reaction Ru(cyclo[C(CH2)CHCHCHCH])(MeCp)* → Ru(MeCp)* + cyclo[C(CH2)CHCHCHCH]* on Ru(0001) / rev-vdW-DF2 / Ru–C distance in the transition state, breaking bond: 2.47 Å / magnitude of the imaginary vibrational wavenumber at the saddle point, slab kept rigid: 59 cm^-1 / Q_ads^TS (Bader, net): -0.35 e / ZPE correction to Ea,fwd: 0.00 eV